Computed values

With GGA-PBEsol, we obtain for the Sc_Zr defect (14-fold site) in tetragonal Zr3Sb4 in I4/mmm, #139 (1 in 15) a DOS within ~0.4 eV of EF of 0.528 states/eV per atom.
Calculations on the Mn_Ir defect in orthorhombic CaMg4Ir in Pmma, #51 (1 in 4) with GGA-PBEsol yield a DOS within ~0.4 eV of EF of 0.578 states/eV per atom, a spin polarization around the Fermi energy of -10.17 %, a total magnetic moment per cell of 2.981 Bohr magnetons and a max. atomic spin moment ms of 3.387 Bohr magnetons.
With GGA-PBEsol, we obtain for the Ir_U^{0} defect in tetragonal U2IrC2 in I4/mmm, #139 (25-atom cell) a DOS within ~0.4 eV of EF of 1.470 states/eV per atom, a spin polarization around the Fermi energy of 29.11 %, a total magnetic moment per cell of 5.495 Bohr magnetons and a max. atomic spin moment ms of 0.573 Bohr magnetons.
Calculations on tetragonal Y2Ru3CoSi4 in P-4m2, #115 with r2SCAN+rVV10 yield a DOS within ~0.4 eV of EF of 0.444 states/eV per atom.
With TASK, we obtain for the S_Al^{0} defect in orthorhombic Zr3AlS in Cmcm, #63 (30-atom cell) a DOS within ~0.4 eV of EF of 0.495 states/eV per atom.
Calculations on monoclinic Ag4CuIn in Cm, #8 with GGA-PBEsol yield a DOS within ~0.4 eV of EF of 0.283 states/eV per atom.
Calculations on the Cl_O defect (6-fold site) in LTO La2CuO4 (1 in 16) with r2SCAN+D3(BJ) yield a DOS within ~0.4 eV of EF of 0.126 states/eV per atom.
With SOGGA, we obtain for the Cu_Ni defect in monoclinic V2NiSi2 in C2/m, #12 (1 in 6) a DOS within ~0.4 eV of EF of 0.672 states/eV per atom.
With GGA-PBEsol, we obtain for the V_Sr^{0} defect in rhombohedral Ba2SrAg in R3m, #160 (28-atom cell) a DOS within ~0.4 eV of EF of 1.242 states/eV per atom.
Calculations on a neutral Pt-on-Sn antisite in Pt9InSn2 in P4/mmm (24-atom cell) with GGA-PBEsol yield a DOS within ~0.4 eV of EF of 0.797 states/eV per atom.
Calculations on the Ge_Cu defect in orthorhombic Ca2CuO3 in Immm, #71 (1 in 5) with r²SCAN yield a DOS within ~0.4 eV of EF of 0.169 states/eV per atom.
With r²SCAN, we obtain for the V_Hf^{0} defect (5-fold site) in monoclinic HfSnS3Te in Cm, #8 (24-atom cell) (remark: doubtful: the average over energy may be far from the value at the Fermi level itself, and can even change the other way) a DOS within ~0.4 eV of EF of 0.081 states/eV per atom.